We ran r2SCAN on the (221) surface of Ta11Pt4 (P42/mnm) and found that its surface energy is 2.9 J/m2.